First-principles data

compound	space group	case	method	remark	result
ScWRu	Imma	-	DFT-PBEsol	-	density of states within about 0.2 eV of the Fermi energy 0.780 states/eV per atom
In2AlPAs2	Pm	-	DFT-r2SCAN	-	average nearest-neighbor distance at the 4-coordinate Al site 2.479 Å
Ba2LaNbO6	C2/m	+1.5% shear strain between [010] and [100]	DFT-r2SCAN	doubtful	harmonic average of the effective mass of holes over crystal directions 1.964 m_e
AgZnNbO4	I-4	-	DFT-PBEsol	-	E_form -1.68 eV atom⁻¹
Ge2H2Cl4	P21/c	-	DFT-HSE06	-	conduction-band effective mass 1.94 m_e
Cd3BN3	P4/mmm	-	DFT-PBEsol	-	volume per atom 13.3 Å³/atom
CsIrS2	R3m	-	MACE-MPA-0 (machine-learned potential)	without LO-TO splitting	top zone-centre optical mode 337 cm^-1
V2TiReS8	Pmm2	-	HSE06+D3(BJ)	-	net spin moment 0.09 μB per atom
Ca5Ag4Al	P4/mmm	-	DFT-PBEsol	-	E_form -0.26 eV atom⁻¹
Ca2Ni3As	R-3m	+3.6% shear strain between [0001] and [11-20]	DFT (LDA)	-	calculated bandgap 0.00 eV
C6H6N2OSe2	P21	-	HSE06+D3(BJ)	doubtful	harmonic average of the effective mass of holes over crystal directions 2.336 m_e
Ba4SnGe3O12	P1	-	DFT-HSE06	-	calculated smallest direct gap 4.754 eV
Mg6SiGe3	Cm	-	SevenNet-l3i5 (machine-learned potential)	-	volume per atom 20.0 Å³/atom
C14H16Cu2N8S4	P-1	at 2 GPa	rVV10	without LO-TO splitting	top zone-centre optical mode 3453 cm^-1
Sn2C11Si	R3m	-	PET-MAD-S 1.6 (machine-learned potential)	-	E_form 0.58 eV atom⁻¹
cobalt pernitride	P2_1/c	on the lattice of IrN2	DFT-PBEsol	-	density of states within about 0.4 eV of the Fermi energy 0.562 states/eV per atom; DOS spin polarization near EF -22.34 %; largest local magnetic moment (spin contribution) 0.649 μ_B
Sc3VHf3N8	R-3m	-	MACE-MPA-0 (machine-learned potential)	-	lowest q = 0 optical phonon frequency ν_opt (minus sign if imaginary) 81.23 cm^-1
Al8GaSi	P1	-	DFT-PBEsol	-	calculated bandgap 0.00 eV
antimony tribromide	P-31m	-	DFT (LDA)	-	C33 21.85 GPa; C44 5.06 GPa; Poisson's ratio from the Hill-averaged bulk and shear moduli 0.296
Cd3Zn4S3Se4	R3m	-	DFT-r2SCAN	-	volume per atom 19.4 Å³/atom
Rb2CsNbO4	I-42m	+4.5% shear strain between [001] and [100]	TASK	-	conduction-band effective mass 2.75 m_e
BaMgZnGa2	I-4m2	-	DFT-r2SCAN	-	density of states within about 0.4 eV of the Fermi energy 0.446 states/eV per atom
Cl3F	Cmc2_1	-	DD-r2SCANH	-	calculated bandgap 6.56 eV
Sc2MnCuC	P4/mmm	-	DFT-PBEsol	not the ground state	lowest q = 0 optical phonon frequency ν_opt (minus sign if imaginary) 74.42 cm^-1